Computed values

Formula, Case, Method, Remark, Result
NH2-terminated α-cristobalite SiO2(101) at 4.9 NH2 nm⁻², "etch step (*O)3Si(NH2) + HF(g) + HF(g) → (*O)3SiF + HF(g) + NH3(g) (HF replacing NH2, with a second HF as the proton's relay), 1.63 nm² supercell", r2SCAN+rVV10, "the surface is metastable, as it has a lower form", "highest occupied level of the slab (before the step, relative to vacuum) -5.93 eV; lowest unoccupied level of the slab (before the step, relative to vacuum) -0.50 eV; highest occupied level of the slab (after the step, with any gaseous product gone, relative to vacuum) -5.98 eV; lowest unoccupied level of the slab (after the step, with any gaseous product gone, relative to vacuum) -0.72 eV"
Ge(110) surface with each topmost Ge atom bonded to one H atom, "etch step (*Ge)(*GeH)Ge(OH)2 + HF(g) → (*Ge)GeF(OH)2 + *GeH2 (HF breaking the Ge-Ge chain bond; once the site has reacted with 1 H2O), 1.36 nm² supercell", r2SCAN+rVV10, "its k-points omit Γ, so the gap may be too wide", "highest occupied level of the slab (before the step, relative to vacuum) -5.01 eV; lowest unoccupied level of the slab (before the step, relative to vacuum) -2.98 eV"
amorphous Si3N4 with 4.3 NH2 and 4.3 NH per nm², "etch step (*N)SiF3 + HF(g) + NH3(g) → *NH + NH3(g) + SiF4(g) (HF breaking the last Si-N back bond, with NH3 as the proton's relay; once the site has reacted with 2 HF), at the Si that starts bonded to F at 1.58, F at 1.58, F at 1.58 and N at 1.67 Å, whose 1.67 Å bond breaks, 1.16 nm² cell", r2SCAN+rVV10, "its edge-sharing tetrahedra may be unusually reactive; one patch of a glass that a learned potential made; one site of one small amorphous model; the surface is metastable, as it has a lower form", "highest occupied level of the slab (after the step, with any gaseous product gone, relative to vacuum) -4.45 eV; lowest unoccupied level of the slab (after the step, with any gaseous product gone, relative to vacuum) -0.77 eV; change in the cell's outward dipole (after the step, with any gaseous product gone, from the surface before the step) 0.44 e Å"
hydrogen-passivated Si(100)-2×1 surface with one hydrogen atom on each dimer atom, "etch step Br2(g) → Br (held as an anion, near the surface but with no covalent bond to it) + Br (on a further Si and a further Si), with the surface's Si-Si parted (the first reaction of Br2 near the Si-Si back bond of (*Si)2(*SiH)SiBr), 1.18 nm² supercell", r2SCAN+rVV10, "its k-points omit Γ, so the gap may be too wide", "highest occupied level of the slab (before the step, relative to vacuum) -5.46 eV; lowest unoccupied level of the slab (before the step, relative to vacuum) -3.78 eV"